Simulation summary

MgPdO3 [R3c], (11-20) surface, ending in O over 2 O | DFT-r2SCAN | surface energy: 1.89 J/m²
scheelite VLuO4(101) surface, Lu termination above O | DFT-r2SCAN | outer atoms move out from slab middle (Lu): -0.35 Å